First-principles data

Formula	Case	Method	Remark	Maximum guest harmonic frequency in the frozen-host approximation [cm^-1]	Harmonic vibrational frequency of the guest's 2nd highest mode with the glass atoms frozen [cm^-1]	Rigid-host harmonic frequency ω of guest mode 3 (in descending order of frequency) [cm^-1]	4th highest harmonic frequency of the guest (host atoms fixed) [cm^-1]	5th highest harmonic frequency of the guest (host atoms fixed) [cm^-1]
As2Se3 with an amorphous structure	one triplet O2 molecule, at one cell's bottleneck, centred 1.79 Å from the nearest atom of the undisturbed glass, closest contact O to Se 2.81 Å, at the transition state	r2SCAN+rVV10	a learned potential made the glass; the search can miss sites where the gas takes an electron or reacts; a lower path may be missing; the top is approximate, as no saddle converged	1500	190	170	140	90